Computed values

1. an SnS-type monolayer of SnS, at -2% strain along the armchair axis with the other axis held, uniform polarization reversal at fixed lattice, s is the path length over all atoms: r2SCAN+rVV10 (remark: not checked against measurements) cation off-centring along the armchair axis at path coordinate s = 0.13 Å 0.30 Å, cation off-centring along the armchair axis at path coordinate s = 0.25 Å 0.21 Å, cation off-centring along the armchair axis at path coordinate s = 0.41 Å 0.09 Å, cation off-centring along the armchair axis at path coordinate s = 0.54 Å 0.02 Å, cation off-centring along the armchair axis at path coordinate s = 0.63 Å 0.00 Å